r2SCAN+U gives monoclinic NbVO4 [P21/c, no. 14] a formation energy per atom of -2.8 eV/atom.
r2SCAN+rVV10 gives KHgTlTe [F-43m] a formation energy per atom of -0.6 eV/atom.
r2SCAN gives orthorhombic ThCo2SiC [Cmcm, no. 63] a formation energy per atom of -0.5 eV/atom.
r2SCAN+rVV10 predicts that orthorhombic Al2Te2Se [Imm2, no. 44] has a formation energy per atom of -0.7 eV/atom.
r2SCAN+rVV10 gives orthorhombic Ca2SnTe3 [Immm, no. 71] a formation energy per atom of -1.4 eV/atom.
r2SCAN gives V6GaSb [Amm2] a formation energy per atom of -0.2 eV/atom.
r2SCAN+U predicts that BiMn2OsO8 [Cmmm] has a formation energy per atom of -1.5 eV/atom.
r2SCAN+rVV10 gives NiIn2Te4 [P1] a formation energy per atom of -0.3 eV/atom.
r2SCAN predicts that cubic K2NaGdF6 [Fm-3m, no. 225] has a formation energy per atom of -3.5 eV/atom.
r2SCAN gives tetragonal Ba2Pt4Ga3Si [P-4m2, no. 115] a formation energy per atom of -0.9 eV/atom.
r2SCAN+rVV10 gives orthorhombic K8Sb2Te [Immm, no. 71] a formation energy per atom of -0.7 eV/atom.
r2SCAN+U predicts that monoclinic BaAgCuF6 [C2, no. 5] has a formation energy per atom of -2.4 eV/atom.
r2SCAN predicts that orthorhombic La2Cu3Sn6 [Cmcm, no. 63] has a formation energy per atom of -0.4 eV/atom.
r2SCAN predicts that tetragonal Sc2P [P4/nmm, no. 129] has a formation energy per atom of -1.2 eV/atom.
r2SCAN gives orthorhombic MgCoIn2 [Imm2, no. 44] a formation energy per atom of 0.1 eV/atom.
r2SCAN predicts that tetragonal Sc2GaAl [P4/mmm, no. 123] has a formation energy per atom of -0.5 eV/atom.